Computed values

Cr₂Ba₃O₈ (Cc) / r2SCAN+U / magnetisation 0.11 T
VRu2Ir (Ama2) / r2SCAN / mean Bader charge (V) 1.24 e / mean Bader charge (Ru) -0.25 e / mean Bader charge (Ir) -0.74 e
Tl₂Pt (I4/mcm) / r2SCAN / interband ε2 (3 eV) 12 / interband ε2 (5 eV) 6.1
ZnCa₂ (I4/mcm) / r2SCAN / energy of formation -0.2 eV per atom